Sr2Hg2PAs (space group P-6m2)
functional: vdW-DF-C09
calculated bandgap: 0.00 eV

orthorhombic ZnSiN₂ (space group Pna2₁, #33)
functional: PET-MAD-S 1.6 (machine-learned potential)
volume: 10.3 Å³ per atom

VNi (space group P2₁/m, #11), -1.6% strain applied along the [010] axis
functional: MEAM (force field)
softest optical mode frequency at q = 0 (negative if unstable): 166.8 cm-1

full-Heusler YPd₂Sn, at a pressure of 2.5 GPa
functional: DFT-r2SCAN
softest optical mode frequency at q = 0 (negative if unstable): 67.38 cm-1
electron mean free path λ (300 K): 2.438 nm

Y₂Ag₂Te₃Se (space group Cm, #8)
functional: WC
remark: doubtful: it includes the strain energy of another functional's geometry
E_f: -0.98 eV per atom

Ag₂ZnSiS₄ (space group I-4, #82), +0.8% strain applied along the [110] axis
functional: PET-OMat-S (machine-learned potential)
E(ε) − E(0): 0.243 meV atom⁻¹
longitudinal stress in uniaxial tension (+) or compression (−): 0.477 GPa

Cu₂In (space group Cmcm, #63)
functional: DFT-PBEsol
remark: without LO-TO splitting
top zone-centre optical mode: 221 cm-1

LaAs₂O₄Br (space group P4/mmm, #123)
functional: DFT-r2SCAN
softest optical mode frequency at q = 0 (negative if unstable): -299.4 cm-1

Ba₃Lu₂S₆ (space group I4/mmm, #139)
functional: DFT-HSE06
calculated bandgap: 2.42 eV

WSnMo₂S₈ (space group P-6m2, #187)
functional: rVV10
volume: 19.6 Å³ per atom

In₂Ga₃AlP₆ (space group P3m1, #156)
functional: PET-MAD-S 1.6 (machine-learned potential)
bulk elastic modulus: 74 GPa

SnSbAs₂ (space group Cm, #8)
functional: DFT-PBEsol
bulk elastic modulus: 57 GPa

La₂Ni₂O₃N (space group Fmmm, #69)
functional: r2SCAN+rVV10
E_f: -2.08 eV per atom

Ga4Al2NSb5 (space group P3m1)
functional: DFT-HSE06
calculated bandgap: 0.00 eV

MgMnNi₄Au₂N₂ (space group I4/mmm, #139), -3% equibiaxial strain in (100), other strain components zero
functional: PBEsol+DMFT
remark: not the ground state
largest paramagnetic-state d-shell local moment at long times: 3.294 Bohr magnetons
maximum equal-time d-shell moment: 3.495 Bohr magnetons

CaCdAsH (space group P63mc)
functional: SevenNet-0 (machine-learned potential)
E_f: -0.58 eV per atom